Computed values

## non-crystalline In–Ga–Zn oxide with [In]:[Ga]:[Zn] = 5:1:6, O atom (bonded to 1 In, 1 Ga and 1 Zn; 2.60 Å from the defect) at interstitial H (charge -1; as a hydroxyl; nearest metals Zn at 2.4 Å, Ga at 2.5 Å, Zn at 2.6 Å, In at 2.8 Å and In at 3.0 Å)
r2SCAN results
remark: such values missed their lab check; a learned potential made the glass; it may ionize in a larger cell; metals trap two of the electrons, and in HSE06 such forms are almost never as stable as charge +1
quadrupole coupling C_Q of ¹⁷O: 3.53 MHz
field-gradient asymmetry η: 0.24

## amorphous In-Ga-Zn oxide (In:Ga:Zn = 5:1:3), O atom (bonded to 2 In and 1 Ga; to 2 In, 1 Ga and 1 Zn without the defect; 3.97 Å from the defect) at interstitial H (charge -1; as H on metal; nearest metals In at 1.9 Å, In at 2.1 Å, Ga at 2.2 Å, Zn at 3.0 Å and Zn at 3.1 Å)
HSE06 on r2SCAN geometries results
remark: such values missed their lab check; a learned potential made the glass; usually not the lowest form at this charge
quadrupole coupling C_Q of ¹⁷O: 4.47 MHz

## amorphous InGaZnO₄, O atom (bonded to 1 In, 1 Ga and 1 Zn; to 2 In, 1 Ga and 1 Zn without the defect; 3.34 Å from the defect) at interstitial H (charge -1; as a hydroxyl; nearest metals In at 2.6 Å, Zn at 2.6 Å, Ga at 2.7 Å, In at 2.7 Å and In at 2.7 Å)
LAK on r2SCAN geometries results
remark: such values missed their lab check; a learned potential made the glass; metals trap two of the electrons, and in HSE06 such forms are almost never as stable as charge +1
quadrupole coupling C_Q of ¹⁷O: 3.99 MHz

## amorphous In-Zn oxide (In:Zn = 1:3), O atom (bonded to 4 Zn at 1.91 to 2.18 Å), defect-free, quenched sample 3
HSE06 on r2SCAN geometries results
remark: such values missed their lab check; a learned potential made the glass
quadrupole coupling C_Q of ¹⁷O: 2.81 MHz

## non-crystalline In-Ga oxide of metal composition In:Ga = 1:1, O atom (of a hydroxyl; neighbours Ga at 1.88 Å (which has 4 O), Ga at 2.12 Å (5 O), In at 2.39 Å (6 O); H at 0.999 Å; 1.0 Å from the defect) at interstitial H (charge +1; as a hydroxyl; nearest metals Ga at 2.3 Å, Ga at 2.3 Å, Ga at 2.5 Å, Ga at 2.9 Å and In at 3.2 Å)
LAK on r2SCAN geometries results
remark: such values missed their lab check; a learned potential made the glass; the sign means little, as η is near 1
quadrupole coupling C_Q of ¹⁷O: -5.24 MHz
field-gradient asymmetry η: 0.83

## non-crystalline In-Zn oxide of metal composition In:Zn = 1:1, O atom (bonded to 2 In and 3 Zn at 1.93 to 2.55 Å), defect-free, quenched sample 4
r2SCAN results
remark: such values missed their lab check; a learned potential made the glass
quadrupole coupling C_Q of ¹⁷O: -2.67 MHz
field-gradient asymmetry η: 0.26

## non-crystalline Ga-Zn oxide of metal composition Ga:Zn = 5:1, O atom (bonded to 2 Ga and 1 Zn at 1.89 to 1.91 Å), defect-free, quenched sample 1
r2SCAN with semicore states results
remark: such values missed their lab check; a learned potential made the glass
quadrupole coupling C_Q of ¹⁷O: 4.21 MHz

## non-crystalline In–Ga–Zn oxide with [In]:[Ga]:[Zn] = 2:1:1, O atom (bonded to 3 In at 2.04 to 2.17 Å), defect-free, quenched sample 7
r2SCAN with semicore states results
remark: such values missed their lab check; a learned potential made the glass; the sign means little, as η is near 1
quadrupole coupling C_Q of ¹⁷O: -4.86 MHz

## non-crystalline In–Ga–Zn oxide with [In]:[Ga]:[Zn] = 3:1:2, O atom (bonded to 3 In and 1 Zn; 3.74 Å from the defect) at an O vacancy holding one H (charge -1; as H on metal; the missing O was bonded to 4 In; nearest metals In at 1.9 Å, In at 2.0 Å, In at 2.3 Å, In at 2.3 Å and Ga at 3.5 Å)
LAK on r2SCAN geometries results
remark: such values missed their lab check; a learned potential made the glass; metals trap two of the electrons, and in HSE06 such forms are almost never as stable as charge +1
quadrupole coupling C_Q of ¹⁷O: -1.39 MHz

## non-crystalline In–Ga–Zn oxide with [In]:[Ga]:[Zn] = 4:2:3, O atom (bonded to 2 In and 2 Zn; 3.49 Å from the defect) at interstitial H (charge +1; as a hydroxyl; nearest metals Ga at 2.5 Å, In at 2.5 Å, In at 2.6 Å, Ga at 2.7 Å and In at 2.8 Å)
HSE06 on r2SCAN geometries results
remark: such values missed their lab check; a learned potential made the glass
quadrupole coupling C_Q of ¹⁷O: 3.29 MHz

## non-crystalline In–Ga–Zn oxide with [In]:[Ga]:[Zn] = 4:1:1, O atom (bonded to 2 In, 1 Ga and 1 Zn at 1.89 to 2.40 Å), defect-free, quenched sample 3
HSE06 on r2SCAN geometries results
remark: such values missed their lab check; a learned potential made the glass
quadrupole coupling C_Q of ¹⁷O: 2.12 MHz

## non-crystalline In–Ga–Zn oxide with [In]:[Ga]:[Zn] = 10:1:1, O atom (bonded to 3 In; 3.09 Å from the defect) at interstitial H (charge -1; as a hydroxyl; nearest metals In at 2.5 Å, In at 2.6 Å, In at 2.8 Å, In at 2.8 Å and Zn at 3.4 Å)
LAK on r2SCAN geometries results
remark: such values missed their lab check; a learned potential made the glass; it may ionize in a larger cell; metals trap two of the electrons, and in HSE06 such forms are almost never as stable as charge +1
quadrupole coupling C_Q of ¹⁷O: 5.66 MHz